Computed values

Tl₂SrO₄ [Pnma, orthorhombic] by HSE06 -> calculated band gap 1.19 eV
Ge0.5625Si0.4375–Ge0.125Si0.875 heterointerface (substrate: Ge0.125Si0.875(001)) by HSE06 + SOC -> band offset CBM(Si₀.₈₇₅Ge₀.₁₂₅) − CBM(Si₀.₄₃₇₅Ge₀.₅₆₂₅) -0.174 eV, band offset VBM(Si₀.₄₃₇₅Ge₀.₅₆₂₅) − VBM(Si₀.₈₇₅Ge₀.₁₂₅) 0.451 eV, calculated energy gap of Ge0.5625Si0.4375 0.794 eV, calculated energy gap of Ge0.125Si0.875 1.07 eV
P42/nmc ZrO2(101) on P-3m1 Tm2O2S(0001) by r²SCAN+rVV10 with HSE06 band edges (remark: 4f levels left out) -> band offset VBM(ZrO₂) − VBM(Tm₂O₂S) -1.18 eV, band offset CBM(ZrO₂) − CBM(Tm₂O₂S) 0.385 eV
In0.25Ga0.75As0.125Sb0.875/AlSb on GaSb(001) by HSE06 + SOC -> band offset CBM(AlSb) − CBM(In₀.₂₅Ga₀.₇₅As₀.₁₂₅Sb₀.₈₇₅) 0.665 eV, band offset VBM(In₀.₂₅Ga₀.₇₅As₀.₁₂₅Sb₀.₈₇₅) − VBM(AlSb) 0.430 eV, calculated energy gap of In₀.₂₅Ga₀.₇₅As₀.₁₂₅Sb₀.₈₇₅ 0.361 eV, calculated energy gap of AlSb 1.46 eV
amorphous SiO₂/HfO₂ with a dipole layer of W oxide by r²SCAN (remark: a learned potential made the glass) -> excess energy per cation over the crystalline oxide 0.203 eV
trigonal CaI₂ (0001) on trigonal MgBr₂ (0001) by r²SCAN+rVV10 with HSE06 band edges -> band offset VBM(CaI₂) − VBM(MgBr₂) 1.13 eV, band offset CBM(CaI₂) − CBM(MgBr₂) -0.0541 eV
In₀.₀₆₂₅Ga₀.₉₃₇₅As₀.₅₆₂₅Sb₀.₄₃₇₅–In₀.₅₆₂₅Al₀.₄₃₇₅As₀.₉₃₇₅Sb₀.₀₆₂₅ heterointerface (substrate: InP(001)) by HSE06 + SOC -> band offset CBM(In₀.₅₆₂₅Al₀.₄₃₇₅As₀.₉₃₇₅Sb₀.₀₆₂₅) − CBM(In₀.₀₆₂₅Ga₀.₉₃₇₅As₀.₅₆₂₅Sb₀.₄₃₇₅) 0.00801 eV, band offset VBM(In₀.₀₆₂₅Ga₀.₉₃₇₅As₀.₅₆₂₅Sb₀.₄₃₇₅) − VBM(In₀.₅₆₂₅Al₀.₄₃₇₅As₀.₉₃₇₅Sb₀.₀₆₂₅) 0.515 eV, calculated energy gap of In₀.₀₆₂₅Ga₀.₉₃₇₅As₀.₅₆₂₅Sb₀.₄₃₇₅ 0.648 eV, calculated energy gap of In₀.₅₆₂₅Al₀.₄₃₇₅As₀.₉₃₇₅Sb₀.₀₆₂₅ 1.17 eV
AlB2-type ThNi₂ (101̄1)/hexagonal AlN (101̄0) junction by r²SCAN+rVV10 (remark: this method failed a lab check: work of separation) -> W_sep 2.94 J/m2
cubic SrO (100)/cubic Lu₂O₃ (100) junction by r²SCAN+rVV10 -> W_sep 1.34 J/m2, shortest interatomic distance across the interface 2.06 Å, interface dipole -0.237 eV
Pa₂HfSiN₂ [P6₃/mmc, hexagonal] by r²SCAN -> E_form -1.24 eV atom⁻¹
copper containing dissolved tungsten by r²SCAN -> stacking-fault energy slope -0.229 mJ/m² per at.%, stacking-fault formation energy per unit area in the pure metal 51.1 mJ/m², misfit volume ΔV 5.81 Å³
orthorhombic Fe₃C (010)/C15 HfMo₂ (111) junction by r²SCAN+rVV10 -> W_sep 4.73 J/m2, shortest interatomic distance across the interface 2.19 Å, V_CPD -0.498 eV
R-3m YOF(01-12) on P4/nmm SrTiN2(001), fit 2 by r²SCAN+rVV10 with HSE06 band edges -> band offset VBM(YOF) − VBM(SrTiN₂) -3.93 eV, band offset CBM(YOF) − CBM(SrTiN₂) 0.815 eV
WC-type ZrTe (101̄1) contact on hexagonal AlN (101̄0) by r²SCAN+rVV10 with HSE06 band edges (remark: this method failed a lab check: a barrier's change between two metals on one substrate) -> electron barrier height 1.84 eV, hole barrier height 3.80 eV
hexagonal InN (101̄0) on rhombohedral NaErS₂ (0001) by r²SCAN+rVV10 with HSE06 band edges (remark: 4f levels left out) -> band offset VBM(InN) − VBM(NaErS₂) 0.0699 eV, band offset CBM(InN) − CBM(NaErS₂) -2.38 eV
HfRuRh₂In₂ [P3m1, trigonal] by r²SCAN -> theoretical density 11.98 g cm⁻³, energy above the convex hull of competing phases 29 meV/atom, atomisation energy per atom 5.37 eV atom⁻¹, total density of states (TDOS) at EF 0.28 per eV per atom